Computed values

Ir2CuSi (space group Fm-3m) | r²SCAN | N(E<sub>F</sub>) including spin-orbit coupling 0.31 per eV per atom | cohesive energy with SOC 5.66 eV atom⁻¹
Nb<sub>6</sub>SnTe (space group Pm-3) | r²SCAN | N(E<sub>F</sub>) including spin-orbit coupling 0.32 per eV per atom
NiMnTe<sub>4</sub> (space group P2/m) | r2SCAN+rVV10 | N(E<sub>F</sub>) including spin-orbit coupling 0.44 per eV per atom
Hf3CrCo8 (space group R3m) | r²SCAN | N(E<sub>F</sub>) including spin-orbit coupling 0.96 per eV per atom | cohesive energy with SOC 5.09 eV atom⁻¹
Nb2PtSe2S4 (space group C2/m) | r2SCAN+rVV10 | N(E<sub>F</sub>) including spin-orbit coupling 0.16 per eV per atom
Y<sub>6</sub>MnBi<sub>2</sub> (space group P-62m) | r2SCAN+rVV10 | N(E<sub>F</sub>) including spin-orbit coupling 0.30 per eV per atom
TiTaNi<sub>14</sub> (space group P4/mmm) | r²SCAN | N(E<sub>F</sub>) including spin-orbit coupling 0.76 per eV per atom | cohesive energy with SOC 4.92 eV atom⁻¹
HfTiInC (space group P6<sub>3</sub>mc) | r²SCAN | N(E<sub>F</sub>) including spin-orbit coupling 0.26 per eV per atom
K<sub>3</sub>Y<sub>2</sub>HfS<sub>6</sub> (space group C2/m) | r²SCAN | N(E<sub>F</sub>) including spin-orbit coupling 0.34 per eV per atom | cohesive energy with SOC 4.86 eV atom⁻¹
ScPt2In (space group Cmcm) | r²SCAN | N(E<sub>F</sub>) including spin-orbit coupling 0.48 per eV per atom
ZnSnBiSb (space group R3m) | r2SCAN+rVV10 | N(E<sub>F</sub>) including spin-orbit coupling 0.18 per eV per atom
Sc<sub>4</sub>Ir<sub>3</sub>Zn (space group R-3m) | r²SCAN | N(E<sub>F</sub>) including spin-orbit coupling 0.29 per eV per atom | cohesive energy with SOC 5.54 eV atom⁻¹
Sc<sub>4</sub>W<sub>2</sub>In<sub>3</sub>C<sub>3</sub> (space group C2/c) | r²SCAN | N(E<sub>F</sub>) including spin-orbit coupling 0.32 per eV per atom
ScHfFeNi (space group P4mm) | r²SCAN | N(E<sub>F</sub>) including spin-orbit coupling 0.47 per eV per atom | cohesive energy with SOC 5.06 eV atom⁻¹
ScMgPt<sub>4</sub>Si<sub>2</sub> (space group Amm2) | r²SCAN | N(E<sub>F</sub>) including spin-orbit coupling 0.29 per eV per atom | cohesive energy with SOC 5.43 eV atom⁻¹
Sc2TiPt9 (space group P4/mmm) | r²SCAN | N(E<sub>F</sub>) including spin-orbit coupling 0.58 per eV per atom | cohesive energy with SOC 5.96 eV atom⁻¹
Ba<sub>6</sub>Bi<sub>3</sub>O (space group Cmc2<sub>1</sub>) | r2SCAN+rVV10 | N(E<sub>F</sub>) including spin-orbit coupling 0.29 per eV per atom
Sc8AsTe4Se3 (space group R-3m) | r²SCAN | N(E<sub>F</sub>) including spin-orbit coupling 0.48 per eV per atom
BaMg<sub>2</sub>IrGe (space group P4/mmm) | r²SCAN | N(E<sub>F</sub>) including spin-orbit coupling 0.43 per eV per atom
La<sub>2</sub>AuIn<sub>3</sub> (space group Pmm2) | r²SCAN | N(E<sub>F</sub>) including spin-orbit coupling 0.63 per eV per atom
Y<sub>2</sub>NiPt<sub>3</sub>Ga<sub>2</sub> (space group P3m1) | r²SCAN | N(E<sub>F</sub>) including spin-orbit coupling 0.48 per eV per atom
TiPt<sub>6</sub>In (space group P4/mmm) | r²SCAN | N(E<sub>F</sub>) including spin-orbit coupling 0.50 per eV per atom
La<sub>2</sub>Pt<sub>5</sub>Ge (space group Cm) | r²SCAN | N(E<sub>F</sub>) including spin-orbit coupling 0.41 per eV per atom
AgCuI<sub>2</sub>Br<sub>6</sub> (space group P-1) | r2SCAN+rVV10 | N(E<sub>F</sub>) including spin-orbit coupling 0.32 per eV per atom
Mg<sub>2</sub>CrPt<sub>9</sub> (space group P4/mmm) | r²SCAN | N(E<sub>F</sub>) including spin-orbit coupling 0.96 per eV per atom | cohesive energy with SOC 4.94 eV atom⁻¹
VRhIr<sub>6</sub> (space group P4/mmm) | r²SCAN | N(E<sub>F</sub>) including spin-orbit coupling 0.84 per eV per atom | cohesive energy with SOC 6.30 eV atom⁻¹
Li<sub>3</sub>Tl (space group Fm-3m) | r²SCAN | N(E<sub>F</sub>) including spin-orbit coupling 0.37 per eV per atom
CoTa<sub>4</sub>S<sub>8</sub> (space group P6<sub>3</sub>/mmc) | r²SCAN | N(E<sub>F</sub>) including spin-orbit coupling 0.30 per eV per atom | cohesive energy with SOC 5.64 eV atom⁻¹
Sr<sub>2</sub>IrCuAl<sub>4</sub> (space group Amm2) | r²SCAN | N(E<sub>F</sub>) including spin-orbit coupling 0.45 per eV per atom
AuInP2 (space group C2/m) | r²SCAN | N(E<sub>F</sub>) including spin-orbit coupling 0.20 per eV per atom
Ca<sub>2</sub>Co<sub>2</sub>Ir<sub>3</sub>B<sub>4</sub> (space group Fmmm) | r²SCAN | N(E<sub>F</sub>) including spin-orbit coupling 0.49 per eV per atom | cohesive energy with SOC 5.72 eV atom⁻¹
Pt2CrAl (space group I4/mmm) | r²SCAN | N(E<sub>F</sub>) including spin-orbit coupling 0.32 per eV per atom | cohesive energy with SOC 5.09 eV atom⁻¹